| Compound | Symmetry | Case | Method | Remark | Result |
|---|---|---|---|---|---|
| ErZrIr6 | P4/mmm | - | r2SCAN | 4f moments left out | net magnetic moment μ 0.00 μB/atom |
| MgPd2 | I4/mmm | - | r2SCAN | - | ΔHf -0.53 eV per atom |
| HfTaNi2Al2 | Cmc21 | partner: sapphire(0001) | r2SCAN | - | interfacial work of adhesion to the α-alumina (0001) surface, computed with r2SCAN 2.97 J/m2 |
| Pt(001) on Y2Si2O7(110) (thortveitite structure) | - | - | r2SCAN+rVV10 | - | interfacial spacing d 2.06 angstrom |
| P63mc GaN(0001)A on Fm-3m HfO2(111), fit 2 | - | - | r2SCAN+rVV10 | - | ideal work of separation 2.56 J/m2; smallest cross-interface atomic separation 1.78 angstrom; dipole potential step across the interface 1.10 eV |
| hexagonal GaN(10-10)/4H SiC(10-10) interface | - | - | r2SCAN+rVV10 | - | ideal work of separation 3.11 J/m2; smallest cross-interface atomic separation 1.66 angstrom; dipole potential step across the interface -0.474 eV |
| cubic SrO(100)/tetragonal TlSe(110) interface | - | - | r2SCAN+rVV10 | - | ideal work of separation 0.358 J/m2; smallest cross-interface atomic separation 2.73 angstrom; dipole potential step across the interface -0.868 eV |
| Pbam Y4C5(010) on F-43m BN(110) | - | - | r2SCAN+rVV10 with HSE06 band edges | this method failed a lab check: a barrier's change between two metals on one substrate | Schottky barrier Φn 2.85 eV; Schottky barrier Φp 2.94 eV |